Calculated properties

the gas-phase abstraction Rh(MeCp)(chd) + O → Rh(cyclo[C(CH2)CHCHCHCH])(chd) + OH (chd: 1,3-cyclohexadiene) was studied in ωB97M-V//ωB97X-D3(BJ) (remark: this method missed its lab check on activation energies; the saddle lies below the separated products; a far lower saddle may exist), where its activation enthalpy ΔH‡ at 298 K for the triplet pathway from isolated reactants equals -83.9 kJ mol⁻¹.
the gas-phase reaction GeH2(OH)2 + H2O → GeH(OH)3 + H2 was studied in r2SCAN-D4//ωB97X-D3(BJ) (remark: the same calculation in ωB97M-V missed its lab check on activation energies), where its 298 K activation enthalpy for the singlet channel measured from the separated-reactant asymptote equals 128.3 kJ mol⁻¹.
Within PW6B95-D3(BJ)//ωB97X-D3(BJ), the gas-phase reaction Ta(CH3)Cl2I2 + HI → TaCl2I3 + CH4 (remark: the same calculation in ωB97M-V missed its lab check on activation energies) is found to have a 298 K activation enthalpy for the singlet channel measured from the separated-reactant asymptote of 24.4 kJ mol⁻¹.
Within PBE0-D3(BJ)//ωB97X-D3(BJ), the gas-phase protolysis MoO2(acac)2 + HN(CH3)2 → MoO2(N(CH3)2)(acac) + Hacac (Hacac: acetylacetone (enol), acac: acetylacetonate) (remark: the same calculation in ωB97M-V missed its lab check on activation energies; the saddle lies below the separated products) is found to have a 298 K activation enthalpy for the singlet channel measured from the separated-reactant asymptote of 7.6 kJ mol⁻¹.
Within PW6B95-D3(BJ)//ωB97X-D3(BJ), the gas-phase protolysis Mo((CH3)3CN)2(N(CH3)2)2 + CH3OH → Mo((CH3)3CN)2(N(CH3)2)(CH3O) + HN(CH3)2 (remark: the same calculation in ωB97M-V missed its lab check on activation energies) is found to have a 298 K activation enthalpy for the singlet channel measured from the separated-reactant asymptote of 5.8 kJ mol⁻¹.
NiCl2 + CH3CH2I → Ni(C2H5)Cl2I (gas phase, oxidative addition) was studied in PW6B95-D3(BJ)//ωB97X-D3(BJ) (remark: the same calculation in ωB97M-V missed its lab check on activation energies; backside and radical paths weren't searched), where its activation enthalpy ΔH‡ at 298 K for the triplet pathway from isolated reactants equals 87.5 kJ mol⁻¹.
Within PBE0-D3(BJ)//ωB97X-D3(BJ), the gas-phase ligand exchange MoH2Cp2 + Al(N(CH3)2)3 → MoH(N(CH3)2)Cp2 + AlH(N(CH3)2)2 (remark: not checked against measurements; the saddle lies below the separated products) is found to have a 298 K activation enthalpy for the singlet channel measured from the separated-reactant asymptote of 94.8 kJ mol⁻¹.
the insertion channel of the gas-phase SiF2 + Sn(CH3)4 reaction leading to Sn(SiF2CH3)(CH3)3 was studied in r2SCAN-D4//ωB97X-D3(BJ) (remark: the same calculation in ωB97M-V missed its lab check on activation energies), where its 298 K activation enthalpy for the singlet channel measured from the separated-reactant asymptote equals 48.5 kJ mol⁻¹.
the gas-phase reaction Ti(CH3)Cl3 + N2H4 → Ti(NH2NH)Cl3 + CH4 was studied in PBE0-D3(BJ)//ωB97X-D3(BJ) (remark: the same calculation in ωB97M-V missed its lab check on activation energies), where its 298 K activation enthalpy for the singlet channel measured from the separated-reactant asymptote equals 11.3 kJ mol⁻¹.
Within PBE0-D3(BJ)//ωB97X-D3(BJ), the gas-phase ligand-exchange reaction Sn(CH3)2Cl2 + Al(CH3)3 → Sn(CH3)3Cl + Al(CH3)2Cl (remark: not checked against measurements) is found to have a 298 K activation enthalpy for the singlet channel measured from the separated-reactant asymptote of 1.2 kJ mol⁻¹.
the gas-phase formation of Sn(SiH3)(CH3)3 and SiH3CH3 from Sn(CH3)4 and Si2H6 by silylation was studied in CCSD(T)//ωB97X-D3(BJ) (remark: not checked against measurements; its basis overbinds saddles with such heavy atoms, so the barrier is probably too low), where its 298 K activation enthalpy for the singlet channel measured from the separated-reactant asymptote equals 280.1 kJ mol⁻¹.
Within PBE0-D3(BJ)//ωB97X-D3(BJ), the gas-phase oxidative addition Pt(CH2CHCH2)2 + GeH4 → PtH(CH2CHCH2)2(GeH3) (remark: the same calculation in ωB97M-V missed its lab check on activation energies) is found to have a 298 K activation enthalpy for the singlet channel measured from the separated-reactant asymptote of 26.5 kJ mol⁻¹.